Calculated properties

Task: estimate the HISS result for Nb3Mo3CuAl (Pmm2).
Answer: N(E) within ~0.2 eV of EF 0.781 states/eV per atom

Q: What does GFN1-xTB (tight binding) give for trigonal Ga₄N₃As (P3m1) (-1.5% biaxial strain in the (10-10) plane)?
A: The energy difference ΔE with respect to the unstrained lattice is 3.252 meV/atom and the average in-plane stress (σxx + σyy)/2 (tensile > 0) is -2.327 GPa.

Q: What does GGA-PBEsol give for CaInPd2 (P4/mmm)?
A: The cell volume per atom is 18.4 A^3/atom.

Task: estimate the r²SCAN result for monoclinic TiHfCa₂Sb₄ (P2/m).
Answer: lowest zone-centre optic mode frequency (negative when imaginary) 61.49 cm⁻¹

Q: What does r²SCAN give for monoclinic Sn₂Li₂KCsS₄ (Cm)?
A: The formation energy is -1.11 eV per atom.

Q: What does TASK give for orthorhombic SrN₆ (Fddd) (at 2.5 GPa)?
A: The computed band gap is 5.07 eV.

Q: What does r²SCAN give for L12 AgPt₃ (Pm3̄m) (+2.4% biaxial strain in the (001) plane, other dimensions held)?
A: The mean NN distance is 2.840 Å, the shortest Ag nearest-neighbour distance is 2.840 Å and the longest Ag–X distance (X = first-shell neighbor) is 2.874 Å.

Task: estimate the HSE result for BaCaOS (P63mc).
Answer: lowest zone-centre optic mode frequency (negative when imaginary) 48.58 cm⁻¹

Task: estimate the GGA-PBEsol result for orthorhombic Ru₃ZrSc₂Si₃ (Amm2).
Answer: formation energy -0.97 eV per atom

Q: What does GGA-PBEsol give for orthorhombic Al₃PAsSb (C222) (-2% uniaxial strain along [010]) (remark: without LO-TO splitting)?
A: The highest-frequency Γ mode without LO–TO splitting is 396 cm⁻¹.

Task: estimate the r²SCAN result for Sc6Sn2C (P-3m1).
Answer: ρph(300 K) in the ab plane 69.17 μΩ cm, e-ph resistivity at 300 K (I ∥ c) 109.3 μΩ cm, EPC constant λ 0.497 and mean free path of electrons at 300 K 2.152 nm

Q: What does HISS give for inverse Heusler CoFe₂Si (F4̄3m) (remark: doubtful: the run may have ended in a false, metastable or unconverged electronic or spin state)?
A: The N(E) within ~0.2 eV of EF is 0.518 states/eV per atom, the DOS spin polarization near EF is -56.58 % and the largest single-site spin moment (m_max) is 3.132 μB.

Q: What does LDA+SOC give for monoclinic ScLaLiNaTe₄ (P2/m)?
A: The harmonic average of the effective mass of holes over crystal directions is 0.331 m_0.

Q: What does r2SCAN-L give for tetragonal CuRuMo (I4mm)?
A: The N(E) within ~0.2 eV of EF is 0.973 states/eV per atom and the mean Fermi speed is 2.419 10⁵ m/s.

Task: estimate the GGA-PBEsol result for tetragonal AlIn₄AgTe₈ (P4̄2m).
Answer: elastic tensor component C33 36.98 GPa, elastic tensor component C44 18.01 GPa, VRH Poisson's ratio 0.281, longitudinal wave velocity of the polycrystalline aggregate 2.835 km/s, transverse wave speed cT in a polycrystalline solid 1.563 km/s and θD from the mean sound velocity 160.7 K

Q: What does GGA-PBEsol give for monoclinic Sn₅PbTe₆ (C2/m)?
A: The polycrystalline shear modulus in the Voigt-Reuss-Hill approximation is 29.87 GPa, the VRH-averaged elastic modulus E is 73.84 GPa, the VRH Poisson's ratio is 0.236, the longitudinal wave velocity of the polycrystalline aggregate is 3.541 km/s, the transverse wave speed cT in a polycrystalline solid is 2.082 km/s and the θD from the mean sound velocity is 217.6 K.